Simulation summary

Within SevenNet-l3i5 (machine-learned potential), Ni2SSe (#187) is found to have a cell volume per atom of 14.3 Å³/atom.

Cu3Ni (#47) ((001) in-plane biaxial strain of -2.4%) was studied in MACE-MPA-0 (machine-learned potential), where its E_strain equals 11.33 meV atom⁻¹ and its avg. in-plane stress (+ = tension) equals -6.613 GPa.

Within r2SCAN, AgInTe2 (#113) ((100) in-plane biaxial strain of +4.5%) is found to have an E_strain of 18.23 meV atom⁻¹ and an avg. in-plane stress (+ = tension) of 2.062 GPa.

AgGaSeTe (Cm) (-0.8% uniaxial strain along [001]) was studied in LDA, where its DOS within ~0.2 eV of EF equals 0.407 states/eV per atom, its Fermi velocity averaged over the Fermi surface equals 6.887 10⁵ m/s, its E_strain equals 0.225 meV atom⁻¹ and its σ_uniaxial (tensile > 0) equals -0.346 GPa.

Within PBEsol, AsGe2Sn (#25) (at p = 2 GPa) (remark: doubtful) is found to have a DOS within ~0.2 eV of EF of 0.383 states/eV per atom.

SnBiSbTe4 (I-4m2) was studied in MACE-MPA-0 (machine-learned potential), where its lowest Γ-point phonon frequency excluding acoustic modes (imaginary reported as negative) equals -103.5 cm-1.

Within PBE+U, Ge2Li2Ni2O7 (#40) is found to have an E_f of -1.86 eV atom⁻¹.

Within LDA, tetragonal S2Si (#122) is found to have a calculated direct band gap of 2.712 eV.

TiMo2Ni9 (R3m) (-1% uniaxial strain along [0001]) was studied in PBEsol, where its average Poisson strain equals 0.266 %.

BiIr2NbS8 (#31) ((001) in-plane biaxial strain of +2%) was studied in r2SCAN+D3(BJ), where its lattice parameter a equals 3.642 Å, its unit-cell edge length b equals 12.29 Å, its lattice constant c equals 11.26 Å, its mass per unit volume equals 6.214 g/cm³, its mean nearest-neighbour distance equals 2.423 Å and its shortest S–neighbor distance in the first coordination shell equals 2.309 Å.

Within PW91, an isolated sheet of Se4SnTi is found to have a DOS within ~0.2 eV of EF of 0.220 states/eV per atom.

Zn3BN3 (P4/mmm) was studied in rVV10, where its DOS within ~0.2 eV of EF equals 0.065 states/eV per atom.